Simulation summary

| Crystal | System | Theory | Remark | Vertical IE [eV] | Adiabatic ionisation energy [eV] | Vertical electron affinity [eV] | Negative-ion vertical detachment energy [eV] |
|---|---|---|---|---|---|---|---|
| gaseous SeF | name: selenium monofluoride | B2GP-PLYP-D3(BJ)//ωB97X-D3(BJ) | not checked against measurements | 9.83 | 9.75 | 2.03 | 2.28 |